Compound; Symmetry; Method; Remark; Result
FePd8Ag2; C2/m, monoclinic; r2SCAN; -; "resistivity times mean free path along worst axis 17.8 ×10⁻¹⁶ Ω m²; spin polarisation of current 57 %"
Cs3HBr2; P-3m1, trigonal; r2SCAN+rVV10; -; "nearest neighbours (Cs–H) 3.26 Å; nearest neighbours (Cs–Br) 3.58 Å"
Tl2Sc2USe6; C2/m, monoclinic; r2SCAN+rVV10; -; net magnetic moment 0.18 μB per atom
Nb2VRu9; P4/mmm, tetragonal; r2SCAN; -; "interband ε2 (3 eV) 25; interband ε2 (5 eV) 11"
BaZn3Al2; Cmcm; r2SCAN; -; "field gradient Vzz (Ba) -5.74 ×10²¹ V/m²; field gradient's asymmetry (Ba) 0.85; quadrupole coupling size (Ba) 32.8 MHz; highest NQR line (Ba) 18.3 MHz; field gradient Vzz (Al) -0.52 ×10²¹ V/m²; field gradient's asymmetry (Al) 0.89"
Tl2TbDySe4; P2/m, monoclinic; HSE06; 4f levels left out; "theoretical least direct gap 1.80 eV; theoretical band gap with spin-orbit coupling 1.66 eV; theoretical least direct gap with spin-orbit coupling 1.75 eV"
La2NiAu; Pmc21; r2SCAN; -; "interband ε2 (0.5 eV) 51; interband ε2 (0.75 eV) 50; interband ε2 (1 eV) 41; interband ε2 (1.25 eV) 31; interband ε2 (1.5 eV) 28; interband ε2 (2 eV) 18"
Mo3SeCl7; Cm, monoclinic; r2SCAN+U+rVV10; -; "hole density of states mass 13 m_e; effective density of valence states at 300 K 1.2e+21 per cm³; distance to the next valence band of its spin 0.03 eV"